Computed values

1. amorphous SiO2 with 4.1 OH per nm², carrying the product of O-H* + Mo(PhEt)2 → O-Mo(PhEt)(PhEt·H)*, H2 adsorbed, A = 1.45 nm² per cell: transition-state theory on rev-vdW-DF2//r2SCAN+rVV10 (remark: not checked against measurements; one patch of a glass that a learned potential made; the precursor's own reaction is doubtful; the slab has a lower form) lg(k_des/s⁻¹), molecular desorption, T = 250 °C 13.0, lg(k_des/s⁻¹), molecular desorption, T = 350 °C 12.9, lg(k_des/s⁻¹), molecular desorption, T = 450 °C 12.9
2. clean (111) facet of Cu, bis(ethylcyclopentadienyl)ruthenium adsorbed on a full inhibitor layer of acetic acid (bound by AcOH → C2H3O2* + ½ H2; 6.7 per nm²), A = 1.48 nm² per cell: transition-state theory on optB88-vdW//r2SCAN+rVV10 (remark: not checked against measurements; with estimated vibrations) lg(k_des/s⁻¹), molecular desorption, T = 150 °C 11.7, lg(k_des/s⁻¹), molecular desorption, T = 250 °C 13.0
3. clean (110) facet of Mo, tricarbonyl(cycloheptatriene)molybdenum adsorbed on a full inhibitor layer of pyridine (bound by pyridine → C5H4N* + ½ H2; 4.6 per nm²), A = 1.54 nm² per cell: transition-state theory on rev-vdW-DF2//r2SCAN+rVV10 (remark: not checked against measurements; with estimated vibrations) lg(k_des/s⁻¹), molecular desorption, T = 150 °C 12.9
4. clean (0001) facet of Ru, (cyclopentadienyl)trimethoxohafnium adsorbed on a full inhibitor layer of acetylacetone (enol) (bound by Hacac → C5H7O2* + ½ H2; 2.5 per nm²), less one molecule per cell,, A = 1.57 nm² per cell: transition-state theory on rev-vdW-DF2//r2SCAN+rVV10 (remark: not checked against measurements; with estimated vibrations) lg(k_des/s⁻¹), molecular desorption, T = 150 °C 12.6
5. H-terminated Si(100)-(2×1), one H per surface dimer atom, SiH3Cl adsorbed, A = 1.18 nm² per cell: transition-state theory on HSE06-D3(BJ)//r2SCAN+rVV10 (remark: not checked against measurements) lg(k_des/s⁻¹), molecular desorption, T = 150 °C 12.0, lg(k_des/s⁻¹), molecular desorption, T = 250 °C 12.6, lg(k_des/s⁻¹), molecular desorption, T = 350 °C 13.1
6. amorphous HfO2 surface bearing 6.7 OH groups per nm², tetrakis(tert-butoxo)hafnium adsorbed on a full inhibitor layer of butylphosphonic acid (bound by BuPO3H2 + OH* → PC4H10O3* + H2O; 3.3 per nm²), A = 1.19 nm² per cell: transition-state theory on rev-vdW-DF2//r2SCAN+rVV10 (remark: not checked against measurements; crowded by its periodic images; one patch of a glass that a learned potential made; with estimated vibrations) lg(k_des/s⁻¹), molecular desorption, T = 150 °C 11.7
7. amorphous Al2O3 with 7.2 OH per nm², MoO2Cl2 adsorbed on a full inhibitor layer of butylphosphonic acid (bound by BuPO3H2 + OH* → PC4H10O3* + H2O; 5.4 per nm²), 1.11 nm² cell: transition-state theory on optB88-vdW//r2SCAN+rVV10 (remark: not checked against measurements; one patch of a glass that a learned potential made; the reference layer relaxed to a lower form; the slab has a lower form; with estimated vibrations) lg(k_des/s⁻¹), molecular desorption, T = 250 °C 12.4
8. a-Si3N4 slab terminated by NH2 (4.3 nm⁻²) and NH (4.3 nm⁻²), (cyclopentadienyl)tris(dimethylamido)hafnium adsorbed on a full inhibitor layer of 2,2,6,6-tetramethyl-3,5-heptanedione (enol) (bound by Hthd + NH2* → C11H19O2* + NH3; 1.7 per nm²), A = 1.16 nm² per cell: transition-state theory on rev-vdW-DF2//r2SCAN+rVV10 (remark: not checked against measurements; one patch of a glass that a learned potential made; the slab has a lower form; with estimated vibrations) lg(k_des/s⁻¹), molecular desorption, T = 150 °C 12.4